First-principles data

r2SCAN run on rhombohedral AgW6 (R-3), (11-20) face, 11.9 Å thick layer finished: mean nearest-neighbor separation = 2.686 angstrom, distance between the top and bottom atomic planes of the slab = 10.85 angstrom, separation of the closest pair of atoms = 2.656 angstrom
HISS run on Sr2MgPd4Sb3 (P-4m2) (remark: doubtful: the cell is unstable against strain in DFT) finished: G_VRH = 23.76 GPa, aggregate Young's modulus Y (VRH) = 64.85 GPa, stiffness matrix element C11 = 131.4 GPa, stiffness matrix element C12 = 32.16 GPa, stiffness matrix element C13 = 71.81 GPa, stiffness matrix element C33 = 105.8 GPa
HSE06 run on orthorhombic NpNaCO5 (Pmn2_1) finished: computed band gap Eg = 3.95 eV
r²SCAN+D3(BJ) run on PdZrWSe6 (Cm) finished: volume = 22.1 A^3/atom
HSE06 run on CaZnP (C2/m), (110) surface, 7.4 Å film (remark: doubtful: it includes the strain energy of another functional's geometry) finished: surface formation energy = 1.09 J/m²
HSEsol run on orthorhombic ZnMg2O3 (Cmc2_1), (100) face, 4.9 Å thick layer finished: EA = 2.44 eV
MACE-MPA-0 (machine-learned potential) run on triclinic AuSc3O6 (P-1) finished: E_form = -2.78 eV per atom
r2SCAN run on tetragonal Co2LuGe2 (I4/mmm), (100) face, 5.8 Å thick layer finished: density of states N(E) averaged over approximately EF ± 0.2 eV = 0.751 states/eV per atom
DD-RSH-CAM run on tetragonal In2CdO4 (I4_1/amd) finished: computed largest eigenvalue gap in the neighborhood of the Fermi level = 3.383 eV, computed ε(lowest unoccupied) − ε(highest occupied) = 3.383 eV
r2SCAN run on Ta2Nb4CN5 (P-6m2), Sb substituting for N (site 1 of 3), 1 in 20 finished: substitutional energy = 9.85 eV
PBEsol+DMFT run on Ca3RhGa3Ge2 (P-62m), neutral Ge vacancy, 27-atom cell finished: largest long-lived d-shell local moment in the paramagnetic state = 0.018 μ_B, largest unscreened (instantaneous) d-shell local moment = 1.108 μ_B
sX-LDA run on orthorhombic ZnCd2S2Te (Imm2), (100) face, 6.2 Å thick layer (remark: doubtful: the cells may differ in a second way, such as a distortion that only some of them made, so their differences needn't come from the stated change) finished: computed band gap Eg = 2.00 eV
HSE06+D3 run on orthorhombic C2N2H5Cl (Cmc2_1) finished: computed direct band gap = 6.643 eV
PBEsol run on monoclinic SnLa2SrO6 (P2_1/c), Nb_Sn center, on 1 of 4 sublattice sites finished: substitutional energy = -2.65 eV
PBEsol run on CsRbNa4P2 (Pmm2) finished: volume = 30.2 A^3/atom
rSCAN run on Ca3YAl8 (P3m1) finished: density of states N(E) averaged over approximately EF ± 0.4 eV = 0.492 states/eV per atom